First-principles data

1. Ba2Nb5O9 (P4/mmm), F substituting for O (site 4 of 4), 1 in 18: DFT-HSE06 (remark: doubtful: it includes the strain energy of another functional's geometry) substitution energy 1.20 eV
2. Ca₂Pd₄ZnGe₃ (P4̄m2, No. 115), Ag-for-Pd substitution (Ag_{Pd}) (site 1 of 3), 1 in 16: r2SCAN+SOC (remark: doubtful: it includes the strain energy of another functional's geometry) substitution energy 1.18 eV